Computed values

Within r2SCAN meta-GGA, S_O-Ga_Si in α-quartz SiO₂ in P3₂21 (charge state +1) (remark: such values missed their lab check) is found to have an O 1s BE(defective) − BE(pristine), initial state only, single atom, higher-valued of 2 kinds of site at 4.0 Å from the defect centre of 1.21 eV, an initial-state Si 2p core-level binding energy shift relative to the pristine crystal for an atom 4.2 Å from the defect center of 1.38 eV and an initial-state O 1s core-level binding energy shift relative to the pristine crystal for an atom 4.2 Å from the defect center of 0.72 eV.